According to rVV10, the yttrium cobalt aluminum silicide Y₃CoAl₃Si₂ [P-62m] (strained +1.5% in shear between [0001] and [1-100]) has a density of states within about 0.2 eV of the Fermi level of 0.294 states/eV per atom, an energy relative to the unstrained cell of 1.295 meV/atom and a shear stress of 1.458 GPa.
According to rSCAN, Nb₅Mn intermetallic [P4/mmm] has a density of states within about 0.2 eV of the Fermi level of 0.923 states/eV per atom.
According to BEEF-vdW, Mg2La3Sn [Cmmm] (+2.4% uniaxial strain along [010], other dimensions held) has a density of states within about 0.2 eV of the Fermi level of 1.051 states/eV per atom, an energy relative to the unstrained cell of 3.678 meV/atom and a uniaxial stress, positive in tension of 1.562 GPa.
According to r²SCAN, TiWAl₆ intermetallic [C2/m] has a density of states within about 0.2 eV of the Fermi level of 0.191 states/eV per atom.
According to SCAN+rVV10, Cu₈Pb intermetallic [I4/mmm] has a density of states within about 0.2 eV of the Fermi level of 0.286 states/eV per atom.
According to r²SCAN, Fe₂TeSeS₂ [Pm] has a density of states within about 0.2 eV of the Fermi level of 0.123 states/eV per atom.
According to GGA-PBEsol, Mn4PdAl5 [P4/mmm] has a density of states within about 0.2 eV of the Fermi level of 0.521 states/eV per atom, a spin polarisation near the Fermi level of -40.00 %, a largest spin moment on one atom of 2.199 μB, a magnetocrystalline anisotropy (positive for an easy axis) of 0.130 meV/atom, a magnetocrystalline anisotropy per volume (positive for an easy axis) of 1.610 MJ/m³ and an orbital moment of the most magnetic element of 0.031 μB.
According to LDA, Sc2FeGa4Sn2 [I4/mmm] (+0.75% biaxial strain in the (001) plane) (remark: doubtful) has a density of states within about 0.2 eV of the Fermi level of 0.260 states/eV per atom.
According to vdW-DF-cx, MnPd2PtNi4 [P4/mmm] has a density of states within about 0.2 eV of the Fermi level of 1.509 states/eV per atom, a spin polarisation near the Fermi level of -36.43 % and a largest spin moment on one atom of 3.450 μB.
According to r²SCAN, the lanthanum manganese palladium antimonide LaMnPdSb₂ [P4/nmm] has a density of states within about 0.2 eV of the Fermi level of 0.353 states/eV per atom, a spin polarisation near the Fermi level of 34.58 % and a largest spin moment on one atom of 3.792 μB.
At the r²SCAN level, MgHfNi₄ intermetallic [F-43m] (under biaxial strain of -1.2% in the (001) plane) shows a density of states within about 0.2 eV of the Fermi level of 0.653 states/eV per atom, an energy relative to the unstrained cell of 2.964 meV/atom and a mean in-plane stress, positive in tension of -3.025 GPa.
At the GGA-PBEsol level, WPt₄ intermetallic [I4/m] (under biaxial strain of +2.4% in the (110) plane) shows a density of states within about 0.2 eV of the Fermi level of 0.865 states/eV per atom, an energy relative to the unstrained cell of 22.06 meV/atom and a mean in-plane stress, positive in tension of 9.487 GPa.
At the GGA-PBEsol level, W₃Ru₂ intermetallic [R-3m] shows a density of states within about 0.2 eV of the Fermi level of 0.715 states/eV per atom.
According to HSE, Zr6NiBi2 [P-62m] has a density of states within about 0.2 eV of the Fermi level of 0.527 states/eV per atom.
At the optB86b-vdW level, Ti₄SnC₂Se [P-6m2] shows a density of states within about 0.2 eV of the Fermi level of 0.461 states/eV per atom.
At the WC level, ZrIr2Co [P4/mmm] (remark: doubtful: the average over energy may be far from the value at the Fermi level itself, and can even change the other way) shows a density of states within about 0.2 eV of the Fermi level of 0.950 states/eV per atom.
According to LDA, Rh₅Ni intermetallic [Cmmm] has a density of states within about 0.2 eV of the Fermi level of 1.720 states/eV per atom.
According to GGA-PBEsol, the hafnium gallium carbide Hf₂GaC [R3m] (at 2 GPa) (remark: doubtful: the average over energy may be far from the value at the Fermi level itself, and can even change the other way) has a density of states within about 0.2 eV of the Fermi level of 0.275 states/eV per atom.
At the GGA-PBEsol level, Hg₅S₂Se₂Te [C2/m] (constrained to the Pb₅S₂Se₂Te lattice) (remark: doubtful: a control may not isolate what it is meant to, or may not be quite as described) shows a density of states within about 0.2 eV of the Fermi level of 0.222 states/eV per atom.
According to EV93, V [Im-3m] (uniaxial strain ε = +0.75% along [111]) has a density of states within about 0.2 eV of the Fermi level of 1.766 states/eV per atom and a mean Fermi velocity of 3.930 10⁵ m/s.
According to HSE12s, ε-W₂C has a density of states within about 0.2 eV of the Fermi level of 0.479 states/eV per atom.
At the BEEF-vdW level, Sr3Ga2As4 [C2/m] (+1% uniaxial strain along [010]) shows a density of states within about 0.2 eV of the Fermi level of 0.080 states/eV per atom.
At the GGA-PBEsol level, the nickel selenide Ni₂Se₃ [R-3] (constrained to the V₂Se₃ lattice) (remark: doubtful) shows a density of states within about 0.2 eV of the Fermi level of 0.732 states/eV per atom.
At the r²SCAN level, Sc3ZrPd2 [P4/mmm] shows a density of states within about 0.2 eV of the Fermi level of 0.878 states/eV per atom.